Simulation summary

With DFT-r2SCAN, we obtain for trigonal Ru2AgCu5 (P3m1) (uniaxially strained by -3% along [0001]) a density of states within about 0.2 eV of the Fermi energy of 0.753 states/eV per atom, an elastic strain energy of 8.899 meV per atom and a uniaxial normal stress (compression negative) of -7.258 GPa.
With GAM, we obtain for rhombohedral Lu2AsSb (R-3m) a density of states within about 0.2 eV of the Fermi energy of 0.178 states/eV per atom and a ⟨vF⟩ of 6.985 10⁵ m/s.